Computed values

At the r2SCAN+rVV10 level, Bi₃Ga₄As in P4̄3m, #215 shows a centroid of the occupied Bi 6p PDOS (E_F = 0) of -2.91 eV, a per-atom electron population of the occupied As(4s) states of 1.5, a centroid of the occupied As 4s PDOS (E_F = 0) of -11.55 eV, a per-atom electron population of the occupied As(4p) states of 3.5 and a centroid of the occupied As 4p PDOS (E_F = 0) of -3.67 eV.

According to r2SCAN+rVV10, La6Bi2Sb3Se in C2/m has a centroid of the occupied Se 4p PDOS (E_F = 0) of -3.98 eV.

At the r2SCAN+rVV10 level, ScZnBa₂Se₅ in Cmc2₁, #36 shows a centroid of the occupied Se 4p PDOS (E_F = 0) of -1.54 eV.

According to r2SCAN+rVV10, tin ditelluride in P6₃mc, #186 has a centroid of the occupied Te 5p PDOS (E_F = 0) of -2.32 eV.

At the r2SCAN+rVV10 level, Sr4GaAs4 in P42/nmc shows a centroid of the occupied As 4p PDOS (E_F = 0) of -1.24 eV.

At the r2SCAN+rVV10 level, Ce2TeSe3 in Pma2 shows a centroid of the occupied Te 5p PDOS (E_F = 0) of -3.50 eV, a per-atom electron population of the occupied Se(4p) states of 4.5 and a centroid of the occupied Se 4p PDOS (E_F = 0) of -3.30 eV.

At the r2SCAN meta-GGA level, ordered Hf₀.₇₅Ti₀.₂₅As₀.₅P₀.₅ in P3m1, #156 shows a centroid of the occupied As 4p PDOS (E_F = 0) of -3.55 eV, a per-atom electron population of the occupied P(3p) states of 3.8 and a centroid of the occupied P 3p PDOS (E_F = 0) of -4.49 eV.

At the r2SCAN+rVV10 level, BiLa₄Se₂S in Imma, #74 shows a centroid of the occupied Bi 6p PDOS (E_F = 0) of -2.38 eV, a per-atom electron population of the occupied Se(4p) states of 4.5, a centroid of the occupied Se 4p PDOS (E_F = 0) of -4.35 eV, a per-atom electron population of the occupied S(3p) states of 4.6 and a centroid of the occupied S 3p PDOS (E_F = 0) of -4.52 eV.

At the r2SCAN+rVV10 level, La6BiSb5 in C2/m shows a centroid of the occupied Bi 6p PDOS (E_F = 0) of -1.52 eV, a per-atom electron population of the occupied Sb(5s) states of 1.5, a centroid of the occupied Sb 5s PDOS (E_F = 0) of -8.47 eV, a per-atom electron population of the occupied Sb(5p) states of 3.8 and a centroid of the occupied Sb 5p PDOS (E_F = 0) of -1.66 eV.

At the r2SCAN+rVV10 level, Bi₆GaCa₅ in C2/m, #12 shows a centroid of the occupied Bi 6p PDOS (E_F = 0) of -2.52 eV.

According to r2SCAN+rVV10, Ba2SrLaSe4 in P2/m has a centroid of the occupied Se 4p PDOS (E_F = 0) of -3.86 eV.

According to r2SCAN meta-GGA, Co₂ScBC in Cmcm, #63 has a centroid of the occupied C 2p PDOS (E_F = 0) of -4.46 eV.

At the r2SCAN+rVV10 level, Pu₃AgK₄Se₈ in R3̄m, #166 shows a centroid of the occupied Pu 5f PDOS (E_F = 0) of -1.43 eV, a per-atom electron population of the occupied Se(4p) states of 4.7 and a centroid of the occupied Se 4p PDOS (E_F = 0) of -2.22 eV.

According to r2SCAN+U, PuAg₂Rb₃Cl₉ in C2/m, #12 has a centroid of the occupied Pu 5f PDOS (E_F = 0) of -2.11 eV, a per-atom electron population of the occupied Cl(3p) states of 5.5 and a centroid of the occupied Cl 3p PDOS (E_F = 0) of -2.84 eV.

According to r2SCAN+rVV10, ScBa₃Te₅ in P6₃/mcm, #193 has a centroid of the occupied Te 5p PDOS (E_F = 0) of -2.57 eV.

At the r2SCAN+rVV10 level, Bi₃TeS₂ in P3̄m1, #164 shows a centroid of the occupied Te 5p PDOS (E_F = 0) of -3.06 eV, a per-atom electron population of the occupied S(3p) states of 4.7 and a centroid of the occupied S 3p PDOS (E_F = 0) of -3.46 eV.

According to r2SCAN+rVV10, Ce₂KSe₄ in Imma, #74 has a centroid of the occupied Se 4p PDOS (E_F = 0) of -2.05 eV.